PBEsol on r2SCAN+rVV10 geometries gives a polar o-phase (Pca21) HfO2 (101) film with 8 layers of metal ions and vacuum on both sides (polar axis c, with 1 × (F⁻ added on the positive face and O replaced by F on the negative face) per 36 Å² cell) (remark: not checked against measurements) a surface energy σ (mean of both faces, relative to the crystal and free HF and H2O at 0 K) of 1.1 J/m2, a relative energy ΔE with the bulk m-phase (P21/c) and isolated HF and H2O at 0 K as reference states of 363.4 meV per cation, a parent-crystal ΔE vs. bulk monoclinic (P21/c) of 60.0 meV per cation, a reaction energy ΔEr of the bare film with HF, releasing H2O, per pair of charges placed on the faces (negative if exothermic) of -4.094 eV and a vacuum level offset ΔE_vac (positive polar face minus negative polar face) of -0.58 eV.